Simulation summary

| Formula | Symmetry | Case | Method | Remark | Result |
|---|---|---|---|---|---|
| B2 GdZn | - | under 4 GPa | PBE | - | spin polarisation near the Fermi level 13.20 %; largest spin moment on one atom 6.930 μB |
| Lu2FeCoC2 | No. 47 | -1.2% isotropic strain within the (100) plane | PBEsol | - | spin polarisation near the Fermi level -16.68 %; largest spin moment on one atom 0.973 μB; energy relative to the unstrained cell 4.718 meV/atom; mean in-plane stress, positive in tension -4.608 GPa |
| HfVO4 | Pmn21 | - | LDA | doubtful: differences from other cells or methods may come from unequal k-meshes, smearings or other settings | spin polarisation near the Fermi level 85.97 % |
| FeCo2 | No. 160 | +1.5% isotropic strain within the (10-10) plane | PBEsol | doubtful | spin polarisation near the Fermi level -38.24 %; energy relative to the unstrained cell 5.212 meV/atom |
| FeCo7 | No. 123 | - | PBEsol | - | spin polarisation near the Fermi level -64.67 %; largest spin moment on one atom 2.535 μB |
| Ni8CN | No. 123 | alternating spin-up and spin-down (100) planes | PBE | doubtful | spin polarisation near the Fermi level -40.36 % |
| cubic SrVO3 | Pm-3m | -1.5% biaxial strain in the (110) plane | PBE | doubtful | spin polarisation near the Fermi level 14.53 %; largest spin moment on one atom 0.306 μB; energy relative to the unstrained cell 6.352 meV/atom |
| W4VN5 | No. 87 | under 1.5 GPa | PBEsol | - | spin polarisation near the Fermi level 54.47 % |
| MnFe2PdNi8 | Pmmm | - | LDA | - | spin polarisation near the Fermi level -25.77 %; largest spin moment on one atom 3.005 μB |
| Co2Pd2Mn | No. 160 | +2.4% isotropic strain within the (0001) plane | PBEsol | - | spin polarisation near the Fermi level -39.63 %; mean in-plane stress, positive in tension 7.181 GPa |
| Ba2TiRuO6 | No. 123 | - | PBE | doubtful | spin polarisation near the Fermi level 18.58 %; largest spin moment on one atom 0.382 μB |
| NbZrTi2O8 | No. 25 | - | RPBE | doubtful: the run may have ended in a false, metastable or unconverged electronic or spin state | spin polarisation near the Fermi level 38.18 %; largest spin moment on one atom 0.278 μB |
| TiVO4 | Pc | - | PBEsol | - | spin polarisation near the Fermi level 82.45 %; largest spin moment on one atom 0.922 μB |
| Li4Fe3CoO8 | No. 166 | - | PBEsol | - | spin polarisation near the Fermi level 0.81 %; largest spin moment on one atom 3.577 μB |
| SrCaRu2O6 | No. 123 | under 8 GPa | revPBE | - | spin polarisation near the Fermi level 4.87 % |
| WTi2ReS8 | No. 187 | - | r²SCAN | doubtful | spin polarisation near the Fermi level 34.18 % |
| CuP2VSe6 | No. 5 | - | LDA | - | spin polarisation near the Fermi level 96.27 %; largest spin moment on one atom 1.795 μB |
| Ba2VRuO6 | P4/mmm | +2.4% shear strain between [100] and [001] | r²SCAN | doubtful | spin polarisation near the Fermi level 2.99 % |
| Fe3CoNi | No. 42 | -1.2% isotropic strain within the (100) plane | PBEsol | - | spin polarisation near the Fermi level -40.23 %; largest spin moment on one atom 2.540 μB; energy relative to the unstrained cell 1.264 meV/atom; mean in-plane stress, positive in tension -1.339 GPa |
| Cr2PAs | No. 31 | uniaxial strain ε = +1% along [010] | PBE | - | spin polarisation near the Fermi level 33.97 %; largest spin moment on one atom 0.899 μB; energy relative to the unstrained cell 0.486 meV/atom; uniaxial stress, positive in tension 1.676 GPa |
| Fe3NiN | No. 221 | uniaxial strain ε = -1.5% along [110] | PBEsol | - | spin polarisation near the Fermi level -42.11 %; largest spin moment on one atom 2.279 μB; energy relative to the unstrained cell 1.630 meV/atom; uniaxial stress, positive in tension -2.790 GPa |
| LiPbTiH6 | No. 216 | - | AM05 | doubtful | spin polarisation near the Fermi level 44.66 % |
| Hf2NbCr2N5 | No. 160 | (0001)-plane biaxial strain: -3%, cell clamped out of plane | LDA | - | spin polarisation near the Fermi level 28.33 %; mean in-plane stress, positive in tension -23.98 GPa |
| Sr2FeNiO6 | No. 123 | - | rSCAN | doubtful | spin polarisation near the Fermi level 3.60 % |